Simulation summary

When Mg4NbS3O2 [Cm] is calculated with DFT (PBEsol) (remark: doubtful: the cell and its end members may not have kept one structure), the energy of mixing from Mg4NbO5 and Mg4NbS5 in the I4/m structure is 134.0 meV/atom. When Mg4NbOS4 [Cm, monoclinic] is calculated with r2SCAN meta-GGA (remark: doubtful: the cell and its end members may not have kept one structure), the energy of mixing from Mg4NbO5 and Mg4NbS5 in the I4/m structure is 90.11 meV/atom.